| Formula | Symmetry | Method | Bulk modulus [GPa] |
|---|---|---|---|
| HfZrCN | P3m1, #156 | GGA-PBE | 233 |
| ordered WGe<sub>0.5</sub>Si<sub>1.5</sub> | Amm2, #38 | PET-OMat-S (machine-learned potential) | 202 |
| W<sub>3</sub>GeSi<sub>5</sub> | Cm, #8 | PET-OMAD-S (machine-learned potential) | 210 |
| CdIn<sub>2</sub>Se<sub>2</sub>S<sub>2</sub> | C2, #5 | MACE-MPA-0+D3(BJ) (machine-learned potential) | 35 |
| CsRbSnCl<sub>6</sub> | F-43m, #216 | SevenNet-0 (machine-learned potential) | 8 |
| Pb<sub>2</sub>SnSe<sub>2</sub>Te | I4/mmm, #139 | DFT-LDA | 55 |
| AlB<sub>3</sub>P<sub>4</sub> | P-43m, #215 | GGA-PBEsol | 136 |
| ordered Na<sub>0.25</sub>Li<sub>0.75</sub>Cl | Pm-3m, #221 | DFT-LDA | 40 |
| RuCoAl<sub>2</sub> | R-3m, #166 | MACE-MPA-0 (machine-learned potential) | 195 |
| ZnGeO<sub>2</sub> | Pm, #6 | GGA-PBEsol | 31 |
| Au<sub>6</sub>SbAsS<sub>6</sub> | R3, #146 | SevenNet-l3i5 (machine-learned potential) | 18 |
| Li<sub>4</sub>Zn<sub>4</sub>As<sub>3</sub>P | P-43m, #215 | DFT-LDA | 75 |
| Si5Ge3Sn2 | R3m | PET-OMat-S (machine-learned potential) | 61 |
| TiV<sub>2</sub>TaO<sub>8</sub> | Pm, #6 | MACE-MPA-0 (machine-learned potential) | 167 |
| ordered Mg<sub>0.75</sub>Zn<sub>0.25</sub>Se | Pm-3m, #221 | SevenNet-l3i5 (machine-learned potential) | 67 |
| W2S3Te | Pmn21 | PBE+D3(BJ) | 60 |
| ordered W<sub>0.5</sub>Mo<sub>0.5</sub>N | Pnnm, #58 | PET-MAD-S 1.6 (machine-learned potential) | 327 |
| YGaAlN<sub>3</sub> | P2<sub>1</sub>, #4 | MACE-MPA-0+D3(BJ) (machine-learned potential) | 163 |
| Sc<sub>2</sub>CuAg | Fm-3m, #225 | GGA-PBE | 86 |
| Mg2CdZn2O5 | R3m | SevenNet-0 (machine-learned potential) | 112 |
| Rb<sub>2</sub>Cd<sub>8</sub>AsP<sub>5</sub> | P2/m, #10 | SevenNet-l3i5 (machine-learned potential) | 30 |
| TiHfCN | P4/mmm, #123 | GGA-PBE | 258 |
| ScCu<sub>2</sub>InO<sub>4</sub> | C2/m, #12 | GGA-PBEsol | 139 |
| CoPtNi | P3m1, #156 | GGA-PBEsol | 245 |